With r²SCAN, we obtain for the (100) surface of perovskite PbRuO3 (Pnma) (remark: perhaps lowered by a distortion) a surface energy σ of 0.89 J m⁻².